First-principles data

## LaPdGe2Si (I4mm), (100) surface, 4.4 Å film
r2SCAN+D3(BJ)-ATM results
surface energy σ: 1.05 J m-2

## HfPd2Ag (P4/mmm), (110) surface, 12.0 Å film
LDA (VWN) results
remark: doubtful: it includes the strain energy of another functional's geometry
surface energy σ: 1.66 J m-2

## CuNbTe2(010) slab (P2_1/m, No. 11), 3.8 Å slab
HSE06 hybrid DFT results
remark: doubtful: it includes the strain energy of another functional's geometry
surface energy σ: 0.47 J m-2

## Al2In3P3Sb2(010) slab (Cm, No. 8), 6.3 Å slab
r2SCAN meta-GGA results
surface energy σ: 0.66 J m-2

## RbHgF2Br (P21/m), (110) surface, 7.8 Å film
DFT-LDA results
remark: doubtful: it includes the strain energy of another functional's geometry
surface energy σ: 0.25 J m-2

## ZnAgPdBa(11-20) slab (R3m, No. 160), 9.0 Å slab
DFT (PBEsol) results
surface energy σ: 0.80 J m-2

## CuAg4(100) slab (I4/m, No. 87), 9.5 Å slab
vdW-DF-C09 results
remark: doubtful: it includes the strain energy of another functional's geometry
surface energy σ: 1.61 J m-2

## NbScB3(001) slab (Cmcm, No. 63), 6.2 Å slab
HSE06 hybrid DFT results
remark: doubtful: it includes the strain energy of another functional's geometry
surface energy σ: 3.50 J m-2

## Sn2VBaF8(110) slab (P-1, No. 2), 10.4 Å slab
vdW-DF2 results
remark: doubtful: it includes the strain energy of another functional's geometry
surface energy σ: 0.26 J m-2

## ZnSrOTe(100) slab (Cmc2_1, No. 36), 8.5 Å slab
r2SCAN meta-GGA results
surface energy σ: 0.46 J m-2

## Ni2YbP2(100) slab (I4/mmm, No. 139), 5.8 Å slab
MACE-MPA-0 (machine-learned potential) results
surface energy σ: 1.39 J m-2

## indium bismuthide (InBi) (I4/m, No. 87), (110)-oriented surface, 8.5 Å slab
DFT (PBEsol) results
surface energy σ: 0.42 J m-2

## ZnLa2Mg(110) slab (P4/mmm, No. 123), 5.3 Å slab
vdW-DF-cx results
remark: doubtful: it includes the strain energy of another functional's geometry
surface energy σ: 1.15 J m-2

## WV4(10-11) slab (R-3m, No. 166), 10.6 Å slab
PET-OMat-S (machine-learned potential) results
surface energy σ: 2.71 J m-2

## RbCsO(11-20) slab (R3m, No. 160), 6.2 Å slab
DFT-LDA results
remark: doubtful: it includes the strain energy of another functional's geometry
surface energy σ: 0.33 J m-2

## Hf2Ni3CuAl2 (P3m1), (11-20) surface, 10.2 Å film
HSE12s results
remark: doubtful: it includes the strain energy of another functional's geometry
surface energy σ: 2.19 J m-2

## GaReSi(110) slab (P4/nmm, No. 129), 11.2 Å slab
vdW-DF-C09 results
remark: doubtful: it includes the strain energy of another functional's geometry
surface energy σ: 2.47 J m-2

## Pb2MgSe3(10-10) slab (P-3m1, No. 164), 3.6 Å slab
r2SCAN meta-GGA results
surface energy σ: 0.46 J m-2

## Ti5MnPt6 (Immm), (001) surface, 5.9 Å film
BEEF-vdW results
remark: doubtful: it includes the strain energy of another functional's geometry
surface energy σ: 2.00 J m-2

## InFe2Nb(110) slab (Fm-3m, No. 225), 8.6 Å slab
PET-OMat-S (machine-learned potential) results
surface energy σ: 1.78 J m-2

## RhCoAs2(010) slab (P2_1/m, No. 11), 5.3 Å slab
r2SCAN meta-GGA results
surface energy σ: 1.30 J m-2

## PtMnGe(11-20) slab (P-6m2, No. 187), 4.2 Å slab
MACE-MPA-0 (machine-learned potential) results
surface energy σ: 1.14 J m-2

## GaHf2N(11-20) slab (R3m, No. 160), 9.5 Å slab
PET-MAD-S 1.6 (machine-learned potential) results
surface energy σ: 2.03 J m-2

## MnPrGe(100) slab (P4/nmm, No. 129), 4.0 Å slab
N12 results
remark: doubtful: it includes the strain energy of another functional's geometry
surface energy σ: 1.36 J m-2

## W2IrRh (I4/mmm), (100) surface, 5.8 Å film
PET-OMat-S (machine-learned potential) results
surface energy σ: 3.19 J m-2

## Au7Ag5 (C2/m), (010) surface, 8.6 Å film
DFT (PBEsol) results
surface energy σ: 1.27 J m-2

## NaPrO2 (I41/amd), (001) surface, 5.4 Å film
PET-OMat-S (machine-learned potential) results
surface energy σ: 0.55 J m-2

## ZrPtGe (Pnma), (001) surface, 15.3 Å film
DFT (PBEsol) results
surface energy σ: 2.34 J m-2

## Cu4Pd7Ti(10-10) slab (P-3m1, No. 164), 3.7 Å slab
MACE-MPA-0 (machine-learned potential) results
surface energy σ: 1.49 J m-2

## Ni5Mo(100) slab (Cmmm, No. 65), 7.1 Å slab
r2SCAN meta-GGA results
surface energy σ: 2.67 J m-2

## Cd2Zn3S4Se (Imm2), (100) surface, 7.9 Å film
Stillinger-Weber (force field) results
surface energy σ: 1.01 J m-2

## Bi2RuNaO6(001) slab (P2_1/c, No. 14), 8.0 Å slab
DFT (PBEsol) results
remark: not the ground state
surface energy σ: 0.76 J m-2